Computed values

Tm6Cu16Al7 (Fm-3m) | r²SCAN | mean Bader effective charge Q_B of Tm: 1.44 e | mean Bader effective charge Q_B of Cu: -1.02 e | mean Bader effective charge Q_B of Al: 1.12 e
Li2TlGaSe4 (I-4) | r2SCAN+rVV10 | conduction-band effective mass: 0.30 m₀